Simulation summary

hexagonal hafnium (P6_3/mmc), Ta diffusing by the vacancy mechanism, occupying the Hf lattice site, associated with a missing Hf atom / DFT-r2SCAN / transition-state tantalum magnetic moment: 0 μB / transition-state relaxation volume: -13.5 Å3 / shortest Ta-Hf interatomic distance at the saddle point: 2.69 Å